Simulation summary

r2SCAN+rVV10 run on C₁₈H₁₃NO₄ [P1̄, no. 2] finished: conduction-band effective mass at 17° from [11̄0] = 4.5 m_0, conduction-band effective mass at 18° from [111] = 9.6 m_0, conduction-band effective mass at 9° from [101̄] = 22 m_0
r2SCAN+rVV10 run on LiBiUS₄ [Imma, no. 74] finished: effective electron mass in the c direction = 4.7 m_0, effective electron mass in the a direction = 5.0 m_0, electron effective mass m_e* along the b direction = 9.0 m_0
r2SCAN+U run on LiFe(SO₄)₂ [P2₁, no. 4] finished: effective electron mass in the a direction = 21 m_0
r2SCAN+rVV10 run on C₁₂H₁₁NO₃ [P1̄, no. 2] finished: effective electron mass in the a direction = 1.9 m_0
r²SCAN run on BaAgScS₃ [Cmcm, no. 63] finished: effective electron mass in the a direction = 0.51 m_0, electron effective mass m_e* along the b direction = 1.8 m_0, effective electron mass in the c direction = 1.9 m_0
r²SCAN run on LaPd2H3 [Cc] finished: electron effective mass m_e* along the b direction = 0.49 m_0, electron mass 4° off the a-axis = 0.59 m_0, effective electron mass at 4° to the ab-plane normal = 1.4 m_0
r2SCAN+U+rVV10 run on Cr(NH₃)F₃ [Aem2, no. 39] finished: effective electron mass in the a direction = 0.85 m_0, electron effective mass m_e* along the b direction = 0.87 m_0
r2SCAN+rVV10 run on NaBiH2F8 [P-1] finished: effective electron mass in the c direction = 2.2 m_0, effective mass of electrons in the plane perpendicular to that direction = 1.4 m_0
r2SCAN+rVV10 run on Rb₂AsI₅ [I4mm, no. 107] finished: m_e* (∥ ab) = 0.43 m_0, effective electron mass in the c direction = 1.1 m_0
r²SCAN run on BaPaTaO₆ [P3̄1c, no. 163] finished: effective electron mass in the c direction = 49 m_0
r²SCAN run on PuOF₂ [C2/c, no. 15] finished: effective mass m_n* for electrons 10° away from the c axis = 5.0 m_0, electron effective mass m_e* along the b direction = 13 m_0, electron effective mass at 10° from the normal to the bc plane = 18 m_0
r2SCAN+rVV10 run on C₂₆H₃₆B₁₀O₈ [P1̄, no. 2] finished: electron mass 26° off the a-axis = 4.2 m_0, electron effective mass m_e* (16° off the b-axis) = 6.1 m_0, conduction-band effective mass at 9° from [111] = 14 m_0
r²SCAN run on NaSr₃IrO₆ [R3̄c, no. 167] finished: m_e* (∥ ab) = 3.2 m_0, effective electron mass in the c direction = 4.6 m_0
r2SCAN+rVV10 run on RbC2N2I3 [Pmmn] finished: electron effective mass m_e* along the b direction = 0.78 m_0, effective electron mass in the c direction = 2.4 m_0, effective electron mass in the a direction = 5.4 m_0
r²SCAN run on Cs₂RbPaO₄ [P2/m, no. 10] finished: electron mass 5° off the a-axis = 0.47 m_0, electron effective mass m_e* along the b direction = 0.67 m_0, effective electron mass at 5° to the ab-plane normal = 0.96 m_0
r2SCAN+rVV10 run on C₁₆H₁₇ClO₆ [C2, no. 5] finished: electron effective mass m_e* along the b direction = 3.3 m_0